Calculated properties

monoclinic Ag2ZnSiSSe3 in Cm, #8, -2.4% (100) biaxial strain, out-of-plane dimension fixed / PET-OMAD-S (machine-learned potential) / energy relative to the unstrained cell 12.13 meV/atom / mean in-plane stress, positive in tension -3.756 GPa
ScInGaN3 in P3m1, at 3 GPa / LDA / theoretical smallest direct gap 1.768 eV
rhombohedral In5N4Sb in R3m, #160 / MACE-MPA-0 (machine-learned potential) / elastic constant C44 10.60 GPa / Poisson's ratio (Hill average) 0.324 / longitudinal speed of sound in a polycrystal 3.618 km/s / transverse speed of sound in a polycrystal 1.846 km/s / elastic Debye temperature 225.2 K
La2PtPdP2 in P-6m2, +2% biaxial strain in the (0001) plane, other dimensions held / HSE / density of states within about 0.2 eV of the Fermi level 0.158 states/eV per atom / energy relative to the unstrained cell 14.47 meV/atom / mean in-plane stress, positive in tension 5.508 GPa